Computed values

r2SCAN meta-GGA run on tetragonal CdGeN2 [I-42d, #122] finished: formation energy per atom = -0.06 eV per atom